First-principles data

| Formula | Symmetry | Method | Result |
|---|---|---|---|
| hexagonal Ba2Zn2As2O | P63/mmc, no. 194 | r2SCAN shifted to the HSE06 gap | refractive index at long wavelengths 3.02; electronic permittivity 9.11; refractive index at 589 nm 3.53; birefringence at long wavelengths 0.602; birefringence at 589 nm 0.950; onset of direct absorption at 1 per μm 1.24 eV |
| trigonal CaYNi2P2 | P-3m1, no. 164 | r²SCAN | elastic constant (C11) 225 GPa; elastic constant (C12) 92.7 GPa; elastic constant (C13) 59.5 GPa; elastic constant (C33) 146 GPa; elastic constant (C44) 52.1 GPa; elastic constant (C14) -2.6 GPa |
| hexagonal PdIn6Ge2 | P-62m, no. 189 | r²SCAN | formation energy -0.07 eV per atom |
| monoclinic CoZr2S4 | Cm, no. 8 | r²SCAN | shear modulus 38.3 GPa; Young's modulus 97.1 GPa; Poisson ratio 0.27; density 4.51 g/cm³; hydrostatic bulk modulus 67.9 GPa; universal anisotropy index 1.3 |